Formula & System & Theory & Remark & Result \\
\hline
polar orthorhombic (Pca2_1) Hf0.5Zr0.5O2, Y on 6.25% of cation sites, Sc on 6.25% of cation sites, compensating O vacancies on 3.12% of O sites & unstressed, one Hf14Zr14Y2Sc2O62 SQS, uniform polarization inversion, SA-type oxygen displacement across the cation planes, Pbcm structure on the path & r²SCAN+rVV10 & not checked against measurements; the polar phase is strongly distorted & switching barrier Eb 176.1 meV per formula unit; energy of the switched state relative to the initial state, with the dopant sites unchanged 22.3 meV per formula unit; ferroelectric polarization Ps along c, half of the total reversal 2P_s 77.3 μC cm⁻² \\
Sn-doped polar orthorhombic (Pca2_1) HfO2 with Sn on 3.12% of the cation sites and uncompensated vacancies on 1.56% of the O sites & cell relaxed to zero stress, single Hf31SnO63 SQS, all units switched together via the tetragonal structure & LDA & not checked against measurements & switching barrier Eb 70.5 meV per formula unit; energy of the switched state relative to the initial state, with the dopant sites unchanged 29.5 meV per formula unit; ferroelectric polarization Ps along c, half of the total reversal 2P_s 52.6 μC cm⁻² \\
ZrO2 (Pca2₁) doped with C at 3.12% of the cation sublattice & cell relaxed to zero stress, single Zr31CO64 SQS, all units switched together via the tetragonal structure & r²SCAN+rVV10 & not checked against measurements & switching barrier Eb 80.2 meV per formula unit; energy of the switched state relative to the initial state, with the dopant sites unchanged 0.0 meV per formula unit; ferroelectric polarization Ps along c, half of the total reversal 2P_s 51.1 μC cm⁻² \\
polar orthorhombic (Pca21) HfO2 with Al on 3.12% of the cation sites and F on 1.56% of the anion sites & stress-free, one quasi-random Hf31AlO63F cell, lowest unconstrained path found for polarization reversal in 32 formula units & LDA & not checked against measurements & switching barrier Eb 61.0 meV per formula unit \\
wurtzite Al0.83Sc0.17N doped with 2.08% In on the cation sites & unstressed, one Al39Sc8InN48 SQS, uniform polarity inversion across the flat-layer hexagonal state & PBEsol & not checked against measurements & switching barrier Eb 128.2 meV per formula unit; energy of the switched state relative to the initial state, with the dopant sites unchanged 1.2 meV per formula unit; ferroelectric polarization Ps along c, half of the total reversal 2P_s 123.1 μC cm⁻² \\
polar orthorhombic (Pca21) Hf0.5Zr0.5O2 with Sc on 3.12% of the cation sites and Ta on 3.12% of the cation sites & cell relaxed to zero stress, single Hf15Zr15ScTaO64 SQS, lowest-energy polarization inversion path found with no imposed uniformity, 32 f.u. & LDA & not checked against measurements & switching barrier Eb 56.2 meV per formula unit \\
polar orthorhombic (Pca21) ZrO2 with Al on 6.25% of the cation sites and compensating vacancies on 1.56% of the O sites & (111) film, in-plane biaxial strain -1%, a single quasi-random Zr30Al2O63 configuration, best (lowest) unconstrained path found for reversing P in 32 f.u. & r²SCAN & not checked against measurements; the polar phase is strongly distorted & switching barrier Eb 14.6 meV per formula unit \\
polar orthorhombic (Pca21) ZrO2 with La on 6.25% of the cation sites and Ta on 6.25% of the cation sites & unstressed, one Zr28La2Ta2O64 SQS, uniform polarization inversion, SA-type oxygen displacement across the cation planes, Pbcm structure on the path & PBEsol & not checked against measurements & switching barrier Eb 122.8 meV per formula unit; energy of the switched state relative to the initial state, with the dopant sites unchanged -0.2 meV per formula unit; ferroelectric polarization Ps along c, half of the total reversal 2P_s 67.3 μC cm⁻² \\
wurtzite AlN with Sc on 25% of the cation sites & (0001) film at +3% biaxial strain, one quasi-random Al36Sc12N48 cell, uniform polarization reversal through the layered hexagonal structure & PBEsol & not checked against measurements & switching barrier Eb 68.4 meV per formula unit; energy of the switched state relative to the initial state, with the dopant sites unchanged 2.8 meV per formula unit \\
wz-GaN:Zn,Ta with 16.7% Zn and 8.33% Ta as percentages of all cation sites & unstressed, one Ga36Zn8Ta4N48 SQS, uniform polarity inversion across the flat-layer hexagonal state & LDA & not checked against measurements & switching barrier Eb 364.0 meV per formula unit; energy of the switched state relative to the initial state, with the dopant sites unchanged 1.2 meV per formula unit; ferroelectric polarization Ps along c, half of the total reversal 2P_s 133.9 μC cm⁻² \\
Hf0.5Zr0.5O2 (Pca2₁) doped with Ti at 25% of the cation sublattice & cell relaxed to zero stress, single Hf12Zr12Ti8O64 SQS, all units switched together via the tetragonal structure & PBEsol & not checked against measurements; the tetragonal structure is no minimum here, so the path may pass by others & switching barrier Eb 40.0 meV per formula unit; energy of the switched state relative to the initial state, with the dopant sites unchanged -7.9 meV per formula unit; ferroelectric polarization Ps along c, half of the total reversal 2P_s 48.7 μC cm⁻² \\
Ga-doped wurtzite Zn0.67Mg0.33O with Ga on 12.5% of cation sites and charge-compensating vacancies on 6.25% of cation sites & cell relaxed to zero stress, single Zn23Mg16Ga6O48 SQS, lowest-energy polarization inversion path found with no imposed uniformity, 48 f.u. & LDA & not checked against measurements & switching barrier Eb 15.7 meV per formula unit \\
HfO2 (Pca2₁) doped with Ti at 6.25% of the cation sublattice & +1% biaxially strained (111) film, disorder represented by a single Hf30Ti2O64 SQS, concerted polarization flip, polar and spacer layers exchanging roles & LDA & not checked against measurements & switching barrier Eb 96.0 meV per formula unit; energy of the switched state relative to the initial state, with the dopant sites unchanged 0.0 meV per formula unit; ferroelectric polarization Ps along c, half of the total reversal 2P_s 54.8 μC cm⁻² \\
wurtzite AlN with La on 16.7% of the cation sites & (0001) film at -3% biaxial strain, one quasi-random Al40La8N48 cell, lowest unconstrained path found for polarization reversal in 48 formula units & r²SCAN & not checked against measurements & switching barrier Eb 49.2 meV per formula unit \\
polar orthorhombic (Pca21) Hf0.5Zr0.5O2 with Sc on 6.25% of the cation sites and Ta on 6.25% of the cation sites & cell relaxed to zero stress, single Hf14Zr14Sc2Ta2O64 SQS, all units switched together via the tetragonal structure & LDA & not checked against measurements & switching barrier Eb 59.2 meV per formula unit; energy of the switched state relative to the initial state, with the dopant sites unchanged -1.2 meV per formula unit; ferroelectric polarization Ps along c, half of the total reversal 2P_s 57.1 μC cm⁻² \\
polar orthorhombic (Pca21) Hf0.5Zr0.5O2 with Ga on 6.25% of the cation sites and compensating vacancies on 1.56% of the O sites & (001) film, in-plane biaxial strain +1%, a single quasi-random Hf15Zr15Ga2O63 configuration, best (lowest) unconstrained path found for reversing P in 32 f.u. & LDA & not checked against measurements; the path passes a structure below both polar states & switching barrier Eb 24.4 meV per formula unit \\
polar orthorhombic (Pca21) ZrO2 with Y on 6.25% of the cation sites and Nb on 6.25% of the cation sites & unstressed, one Zr28Y2Nb2O64 SQS, uniform polarization inversion, SA-type oxygen displacement across the cation planes, Pbcm structure on the path & PBEsol & not checked against measurements & switching barrier Eb 127.6 meV per formula unit; energy of the switched state relative to the initial state, with the dopant sites unchanged 0.5 meV per formula unit; ferroelectric polarization Ps along c, half of the total reversal 2P_s 66.5 μC cm⁻² \\
Pca21-phase ZrO2 with aluminum on 6.25% of its cation sites, 1.56% of its O sites vacant to compensate and a further 3.12% vacant without compensation & cell relaxed to zero stress, single Zr30Al2O61 SQS, all units switched together via the tetragonal structure & PBEsol & not checked against measurements & switching barrier Eb 70.1 meV per formula unit; energy of the switched state relative to the initial state, with the dopant sites unchanged 66.6 meV per formula unit; ferroelectric polarization Ps along c, half of the total reversal 2P_s 50.5 μC cm⁻² \\
polar orthorhombic (Pca21) Hf0.5Zr0.5O2 with Y on 6.25% of the cation sites and compensating vacancies on 1.56% of the O sites & (001) film at -2% biaxial strain, one quasi-random Hf15Zr15Y2O63 cell, uniform polarization reversal with the polar and spacer layers swapping roles & r²SCAN & not checked against measurements & switching barrier Eb 52.8 meV per formula unit; energy of the switched state relative to the initial state, with the dopant sites unchanged 23.1 meV per formula unit; ferroelectric polarization Ps along c, half of the total reversal 2P_s 52.9 μC cm⁻² \\
polar orthorhombic (Pca21) HfO2 with Al on 12.5% of the cation sites and Ta on 12.5% of the cation sites & cell relaxed to zero stress, single Hf24Al4Ta4O64 SQS, lowest-energy polarization inversion path found with no imposed uniformity, 32 f.u. & r²SCAN+rVV10 & not checked against measurements; the path passes a structure below both polar states & switching barrier Eb 15.7 meV per formula unit \\
hexagonal wurtzite GaN having Ca on 12.5% of its cation sites and compensating vacancies on 4.17% of its N sites & cell relaxed to zero stress, single Ga42Ca6N46 SQS, lowest-energy polarization inversion path found with no imposed uniformity, 48 f.u. & LDA & not checked against measurements & switching barrier Eb 74.9 meV per formula unit \\
wz-AlN:Zn,Si with 8.33% Zn and 8.33% Si as percentages of all cation sites & (0001) film, -2% biaxial strain, Al40Zn4Si4N48 SQS cell, homogeneous polarization switching via the h-BN-like structure & LDA & not checked against measurements & switching barrier Eb 586.3 meV per formula unit; energy of the switched state relative to the initial state, with the dopant sites unchanged 0.7 meV per formula unit; ferroelectric polarization Ps along c, half of the total reversal 2P_s 147.9 μC cm⁻² \\
polar orthorhombic (Pca21) Hf0.5Zr0.5O2 with La on 6.25% of the cation sites and Ta on 6.25% of the cation sites & cell relaxed to zero stress, single Hf14Zr14La2Ta2O64 SQS, lowest-energy polarization inversion path found with no imposed uniformity, 32 f.u. & HSE06 on r²SCAN+rVV10 geometries & not checked against measurements & switching barrier Eb 32.1 meV per formula unit \\
polar orthorhombic (Pca21) ZrO2 with Ca on 3.12% of the cation sites and compensating vacancies on 1.56% of the O sites & +2% biaxially strained (001) film, disorder represented by a single Zr31CaO63 SQS, concerted polarization flip, polar and spacer layers exchanging roles & LDA & not checked against measurements & switching barrier Eb 24.6 meV per formula unit; energy of the switched state relative to the initial state, with the dopant sites unchanged 13.7 meV per formula unit; ferroelectric polarization Ps along c, half of the total reversal 2P_s 46.3 μC cm⁻² \\